1. Sc-substituted wurtzite AlN (50% cation-site substitution), (0001) film at -3% biaxial strain, one quasi-random Al24Sc24N48 cell: r2SCAN+rVV10 (remark: this method missed its lab check) high-frequency relative permittivity ε_∞ perpendicular to c 5.27, electronic contribution-only relative permittivity ε_∞,33, 3 ∥ c 5.53
2. amorphous InGaZnO_x (In/Ga/Zn molar ratio 2/1/3), O atom (bonded to 1 In and 3 Zn; 3.58 Å from the defect) at an O vacancy holding one H (charge +1; as H on metal; the missing O was bonded to 2 In, 1 Ga and 1 Zn; nearest metals In at 2.1 Å, In at 2.3 Å, Ga at 2.3 Å, Zn at 3.0 Å and Zn at 3.4 Å): DFT (r2SCAN) (remark: such values missed their lab check; a learned potential made the glass) ¹⁷O NMR quadrupolar coupling parameter C_Q -1.87 MHz, EFG asymmetry parameter η 0.10
3. gas-phase DI channel e⁻ + CClBrI2 → 2e⁻ + CBrI2⁺ + Cl: PBE0-D3(BJ)//ωB97X-D3(BJ) thermochemical threshold E_th(0 K) 10.33 eV
4. amorphous SiO2 with 4.1 OH per nm², band of the Si-O stretch of O bonded to Hf and Si (the lower in wavenumber of 2 such; one mode per cell) at the reacting site after the step O-H* + O-Hf(NEtMe)3* → (O)2Hf(NEtMe)2* + HNEtMe (earlier: Hf(NEtMe)4 binds at O-H and loses NEtMe as HNEtMe), 1.5 nm² cell: r2SCAN+rVV10 (remark: not checked against measurements; one small patch, and a learned potential made the glass; the product may have lower forms) infrared band strength per cell for out-of-plane polarisation 0.6 km/mol
5. amorphous form of In2O3, In atom (bonded to 5 O at 2.08 to 2.17 Å), defect-free, quenched sample 2: LAK on r2SCAN geometries (remark: such values missed their lab check, which had only other elements; a learned potential made the glass) C_Q (e²qQ/h) of ¹¹⁵In 201 MHz
6. amorphous Ga-Zn-O with Ga:Zn = 1:5, O atom (bonded to 1 Ga and 2 Zn; 1.86 Å from the defect) at interstitial H (charge +1; as a hydroxyl; nearest metals Ga at 2.3 Å, Zn at 2.6 Å, Ga at 2.7 Å, Zn at 2.9 Å and Zn at 3.1 Å): DFT (r2SCAN) (remark: not checked against measurements; a learned potential made the glass; without the cell's charged background, about 0.2 eV higher per unit of positive charge; with the core hole its sign may differ) O 1s XPS binding energy shift (initial-state approximation) referenced to the mean of all O sites in the defect-free film -0.32 eV, O 1s binding energy shift without final-state effects, relative to the same atom in the absence of the defect 0.26 eV
7. gas-phase reaction Hf(CH3O)(MeCp)2(CH3) + cyclo[NHSiH2NHSiH2] → Hf(NHSiH2NHSiH2CH3)(CH3O)(MeCp)2, second reactant: a molecular model of a silazane ring of two Si; surface modeled: silicon nitride: ωB97M-V//ωB97X-D3(BJ) (remark: not checked against measurements; a structure keeps a stray imaginary mode) heat of reaction ΔH at 298 K -141.4 kJ mol⁻¹, molar Gibbs energy change on reaction at 100 °C and a pressure of 1 bar -74.0 kJ mol⁻¹, molar Gibbs energy change on reaction at 200 °C and a pressure of 1 bar -55.1 kJ mol⁻¹, molar Gibbs energy change on reaction at 300 °C and a pressure of 1 bar -36.2 kJ mol⁻¹, molar Gibbs energy change on reaction at 400 °C and a pressure of 1 bar -17.4 kJ mol⁻¹
8. Al(CH3)* → Al* + CH3* on Mo(111): harmonic transition-state theory on rev-vdW-DF2 (remark: this method missed its lab check on barriers) log10 of the forward rate constant in s⁻¹ at 200 °C 10.7, log10 of the forward rate constant in s⁻¹ at 300 °C 11.2, log10 of the forward rate constant in s⁻¹ at 400 °C 11.5, log10 of the reverse rate constant in s⁻¹ at 300 °C, per site at unit coverages 9.5
9. an adlayer of atomic H on Ru(10-11), 0.93 nm² cell: RPBE//rev-vdW-DF2 average formation energy per adsorbed species at 17.3 per square nanometre, relative to H2 in the gas phase -0.34 eV, average formation energy per adsorbed species at 22.7 per square nanometre, relative to H2 in the gas phase -0.26 eV, average formation energy per adsorbed species at 23.8 per square nanometre, relative to H2 in the gas phase -0.25 eV
10. β-silicon nitride (P6_3/m, hexagonal), N-site C next to N-site O, charge 0, on the N site with 3 Si at 1.73 to 1.74 Å and the N site with 3 Si at 1.73 Å, atom: O with 3 Si at 1.75 to 1.86 Å, part of the defect: PBEsol ΔSCF on r2SCAN geometries (remark: such values missed their lab check) O 1s core-level binding energy shift relative to substitutional O on the N site in charge state +1 -0.81 eV
11. substitutional F at the O site in amorphous HfO2 between two W(110) electrodes, 2.1 Å from the electrode's outer plane at interface 1, at a site bonded to 1 Hf + 3 W, 8.8×10¹³ per cm²: DFT (r2SCAN) (remark: one site in one model; the defect moves or rebonds away from this site; only its sign was checked against measurements) change in n-type Schottky barrier height, ΔSBH_n (positive with rising EWF) 0.11 eV
12. ZrO2 with the monoclinic P21/c structure, Ga acceptors on 6.25% of the cation sublattice, O-site vacancies (1.56%) providing charge compensation, stress-free, one quasi-random Zr30Ga2O63 cell: DFT (PBEsol) (remark: not checked against measurements) average high-frequency dielectric constant ε_∞ 5.22